Calculated properties

| crystal | symmetry | case | theory | remark | result |
|---|---|---|---|---|---|
| gold indium telluride (AuInTe₂) | P1 | +1.6% biaxial strain in the (001) plane | r2SCAN+SOC | - | energy relative to the unstrained structure 2.464 meV per atom; mean biaxial stress (tension positive) 0.752 GPa |
| HgZn3S2Se2 | Pm | +3% uniaxial strain along [100], other dimensions held | r²SCAN | - | energy relative to the unstrained structure 7.618 meV per atom; σ_uniaxial (tensile > 0) 3.512 GPa |
| copper indium gallium sulfide (Cu₂InGaS₄) | I4̄ | +0.75% uniaxial strain along [110] | GGA-PBEsol | - | energy relative to the unstrained structure 0.295 meV per atom; σ_uniaxial (tensile > 0) 0.647 GPa |
| AgAlSe2 | P3m1 | -0.75% uniaxial strain along [1-100] | revTPSS | - | energy relative to the unstrained structure 0.302 meV per atom; σ_uniaxial (tensile > 0) -0.611 GPa |
| 4H-ZnS | P63mc | +6.75% shear strain between [1-100] and [11-20] | Stillinger-Weber (force field) | - | energy relative to the unstrained structure 7.447 meV per atom; stress in shear 2.053 GPa |
| lead cadmium zinc selenide (PbCd₂ZnSe₄) | Pm | +1.2% biaxial strain in the (001) plane | SevenNet-0 (machine-learned potential) | - | energy relative to the unstrained structure 1.326 meV per atom; mean biaxial stress (tension positive) 0.572 GPa |
| TiSi₄C₅ | I4̄ | +1.2% biaxial strain in the (001) plane | r²SCAN | - | energy relative to the unstrained structure 3.357 meV per atom; mean biaxial stress (tension positive) 4.062 GPa |
| CdAl4As4S | R3m | -1% biaxial strain in the (10-10) plane | GGA-PBEsol | - | energy relative to the unstrained structure 1.936 meV per atom; mean biaxial stress (tension positive) -1.351 GPa |
| β-Ga2O3 | C2/m | -1.5% biaxial strain in the (001) plane | GGA-PBEsol | - | energy relative to the unstrained structure 5.113 meV per atom; mean biaxial stress (tension positive) -4.787 GPa |
| magnesium scandium tantalum oxide (Mg₂ScTaO₆) | R3 | +0.75% biaxial strain in the (0001) plane | GGA-PBEsol | - | energy relative to the unstrained structure 1.324 meV per atom; mean biaxial stress (tension positive) 2.565 GPa |
| magnesium zinc oxide (Mg₄ZnO₅) | Immm | -3% biaxial strain in the (010) plane, other dimensions held | r²SCAN | - | energy relative to the unstrained structure 25.03 meV per atom; mean biaxial stress (tension positive) -15.23 GPa |
| InAlPSb | Pmm2 | -1% biaxial strain in the (001) plane | GGA-PBEsol | - | energy relative to the unstrained structure 1.583 meV per atom; mean biaxial stress (tension positive) -0.882 GPa |
| GaAlNP | R3m | +0.5% biaxial strain in the (0001) plane | r²SCAN | - | energy relative to the unstrained structure 0.537 meV per atom; mean biaxial stress (tension positive) 1.158 GPa |
| magnesium zinc oxide (Mg₃ZnO₄) | Pm3̄m | -4.5% uniaxial strain along [111], other dimensions held | WC | - | energy relative to the unstrained structure 21.18 meV per atom; σ_uniaxial (tensile > 0) -15.84 GPa |
| CsCl-type RhIn | Pm-3m | -2% biaxial strain in the (001) plane | SevenNet-0 (machine-learned potential) | - | energy relative to the unstrained structure 4.309 meV per atom; mean biaxial stress (tension positive) -1.942 GPa |
| InAl₅As₃P₃ | P3m1 | -3% biaxial strain in the (0001) plane, other dimensions held | GFN1-xTB (tight binding) | - | energy relative to the unstrained structure 20.75 meV per atom; mean biaxial stress (tension positive) -5.295 GPa |
| GaAl3P2Sb2 | P-4m2 | -1% uniaxial strain along [001] | GGA-PBEsol | - | energy relative to the unstrained structure 0.455 meV per atom; σ_uniaxial (tensile > 0) -0.591 GPa |
| Fe₇Ga intermetallic | I4/mmm | -1.5% biaxial strain in the (110) plane | MACE-MPA-0 (machine-learned potential) | - | energy relative to the unstrained structure 3.553 meV per atom; mean biaxial stress (tension positive) -3.053 GPa |
| rubidium yttrium indium sulfide (RbY₂InS₄) | P6̄m2 | +2% biaxial strain in the (11-20) plane, other dimensions held | GGA-PBEsol | - | energy relative to the unstrained structure 6.897 meV per atom; mean biaxial stress (tension positive) 2.077 GPa |
| rhombohedral BaTiO₃ | - | +1% uniaxial strain along [11-20] | rigid-ion Morse (force field) | doubtful | energy relative to the unstrained structure 0.891 meV per atom; σ_uniaxial (tensile > 0) 2.217 GPa |
| hafnon (HfSiO₄) | - | +1% uniaxial strain along [001] | r2SCAN+rVV10 | - | energy relative to the unstrained structure 1.335 meV per atom; σ_uniaxial (tensile > 0) 3.967 GPa |
| Sn₂Si₃Ge₅ | R3m | +0.75% shear strain between [0001] and [1-100] | LDA | - | energy relative to the unstrained structure 0.174 meV per atom; stress in shear 0.326 GPa |
| ZnGeO3 | Amm2 | +3% uniaxial strain along [010], other dimensions held | SevenNet-l3i5 (machine-learned potential) | - | energy relative to the unstrained structure 9.125 meV per atom; σ_uniaxial (tensile > 0) 6.470 GPa |
| Zr₂SiGeO₈ | I4̄m2 | +1% biaxial strain in the (110) plane | GGA-PBEsol | - | energy relative to the unstrained structure 2.104 meV per atom; mean biaxial stress (tension positive) 2.954 GPa |